[B3LYP-D4/C-PCM with no outer waters] aqueous [Cd(NH2OH)2(H2O)5]²⁺, distorted pentagonal bipyramidal, singlet, ligand bound by 1 O on N and 1 amine N, protonated at O on N and amine N; ligand, in any protonation state: hydroxylamine: d(O–H) of the most positively charged hydrogen = 0.971 Å, zero-point energy correction = 543.7 kJ mol⁻¹, co-ordination number of the cadmium centre = 7